Calculated properties

We ran r2SCAN+rVV10 on a (010)-oriented surface of Be₂Al₃As₃I₄ [C222₁] and found that its semilocal ionisation energy is 5.27 eV and its semilocal electron affinity is 3.08 eV.